Computed values

With HSE, we obtain for a Hf3Mn2Pd(110) slab (P4/mmm, no. 123) (4.5 Å thick film) (remark: doubtful: it includes the strain energy of another functional's geometry) a surface energy σ of 1.23 J m⁻².
With GGA-PBEsol, we obtain for a CrRu2(10-10) slab (P63/mmc, no. 194) (10.7 Å thick film) a surface energy σ of 3.11 J m⁻².
With r²SCAN, we obtain for a CoAl5(10-10) slab (P-3m1, no. 164) (9.7 Å thick film) a surface energy σ of 1.16 J m⁻².
With PET-MAD-S 1.6 (machine-learned potential), we obtain for a SrAg2S2(0001) slab (P-3m1, no. 164) (6.9 Å thick film) a surface energy σ of 0.38 J m⁻².
Calculations on a VZrCN(11-20) slab (R-3m, no. 166) (6.2 Å thick film) with LDA (remark: doubtful: it includes the strain energy of another functional's geometry) yield a surface energy σ of 2.83 J m⁻².
With PBEsol+D3(BJ), we obtain for a CuP2(001) slab (P21/c, no. 14) (13.7 Å thick film) (remark: doubtful: it includes the strain energy of another functional's geometry) a surface energy σ of 1.80 J m⁻².
With vdW-DF, we obtain for a La2CoPtGe4(110) slab (Amm2, no. 38) (6.1 Å thick film) (remark: doubtful: it includes the strain energy of another functional's geometry) a surface energy σ of 1.06 J m⁻².
Calculations on an Y3Pd3Ag2(10-11) slab (P63/mcm, no. 193) (11.0 Å thick film) with BEEF-vdW (remark: doubtful: it includes the strain energy of another functional's geometry) yield a surface energy σ of 1.20 J m⁻².
With r²SCAN, we obtain for the (11-20) surface of Rb3OI (P63/mmc) (11.6 Å film) a surface energy σ of 0.14 J m⁻².
With r²SCAN, we obtain for a SrPdAs(11-20) slab (P63/mmc, no. 194) (4.2 Å thick film) (remark: doubtful: it includes the strain energy of another functional's geometry) a surface energy σ of 1.03 J m⁻².
With r²SCAN, we obtain for the (101) surface of La2Zr2O5Te2 (I4/mmm) (4.1 Å film) a surface energy σ of 0.77 J m⁻².
Calculations on the (001) surface of Ni4InSn6 (I-42m) (14.1 Å film) with HSE (remark: doubtful: it includes the strain energy of another functional's geometry) yield a surface energy σ of 0.54 J m⁻².
With HSE, we obtain for a Sr2CuO2Br(11-20) slab (R-3m, no. 166) (4.0 Å thick film) a surface energy σ of 0.56 J m⁻².
Calculations on the (110) surface of Pt3AuZn4 (P4/mmm) (8.1 Å film) with SevenNet-l3i5 (machine-learned potential) yield a surface energy σ of 1.42 J m⁻².
Calculations on the (100) surface of Ti3Ta (Imm2) (8.4 Å film) with HSE (remark: doubtful: it includes the strain energy of another functional's geometry) yield a surface energy σ of 2.16 J m⁻².
With GGA-PBEsol, we obtain for a PtSeTe(010) slab (P21/m, no. 11) (3.9 Å thick film) a surface energy σ of 0.71 J m⁻².
With GGA-PBEsol, we obtain for a CaCo2Si2N(100) slab (I4/mmm, no. 139) (5.5 Å thick film) a surface energy σ of 2.05 J m⁻².
With GGA-PBEsol, we obtain for an Y3PtAl3Ge2(10-10) slab (P-62m, no. 189) (12.0 Å thick film) a surface energy σ of 1.20 J m⁻².
With PET-OMAD-S (machine-learned potential), we obtain for a ScHfAu4(110) slab (P4/mmm, no. 123) (9.9 Å thick film) a surface energy σ of 1.24 J m⁻².
Calculations on a NaTaN2(110) slab (I-42d, no. 122) (15.0 Å thick film) with GGA-PBEsol yield a surface energy σ of 1.95 J m⁻².
With PET-MAD-S 1.6 (machine-learned potential), we obtain for the (0001) surface of HfPd3 (R-3m) (11.5 Å film) a surface energy σ of 1.80 J m⁻².
Calculations on an ordered Mg0.5Zn0.5Te(100) slab (Pnma, no. 62) (11.2 Å thick film) with r²SCAN yield a surface energy σ of 0.28 J m⁻².
Calculations on a Co3PtNi2(110) slab (C2/m, no. 12) (9.7 Å thick film) with HSE12s (remark: doubtful: it includes the strain energy of another functional's geometry) yield a surface energy σ of 1.79 J m⁻².
With HSE, we obtain for a TiTa6W5(001) slab (Immm, no. 71) (20.5 Å thick film) (remark: doubtful: it includes the strain energy of another functional's geometry) a surface energy σ of 3.11 J m⁻².
With r2SCAN+D3(BJ)-ATM, we obtain for the (110) surface of Sr2MgZn (Fm-3m) (5.6 Å film) a surface energy σ of 0.56 J m⁻².
With GGA-PBEsol, we obtain for a Ta2Mn(001) slab (I4/mmm, no. 139) (9.7 Å thick film) a surface energy σ of 3.35 J m⁻².
With HISS, we obtain for an Ag6Al(0001) slab (R-3, no. 148) (9.3 Å thick film) (remark: doubtful: it includes the strain energy of another functional's geometry) a surface energy σ of 0.89 J m⁻².
Calculations on a CdSnO3(010) slab (P21/m, no. 11) (11.4 Å thick film) with r²SCAN yield a surface energy σ of 1.21 J m⁻².
Calculations on a Hf4CuZn(110) slab (P4/mmm, no. 123) (4.5 Å thick film) with r²SCAN yield a surface energy σ of 1.99 J m⁻².
With r²SCAN, we obtain for a CoPdNi(001) slab (C2/m, no. 12) (10.1 Å thick film) a surface energy σ of 1.87 J m⁻².
Calculations on a Nb2Ti3C5(100) slab (C2/m, no. 12) (8.9 Å thick film) with HSE (remark: doubtful: it includes the strain energy of another functional's geometry) yield a surface energy σ of 3.99 J m⁻².
With r2SCAN+D3(BJ), we obtain for a TiTa6Nb2(11-20) slab (P-3m1, no. 164) (9.2 Å thick film) a surface energy σ of 2.86 J m⁻².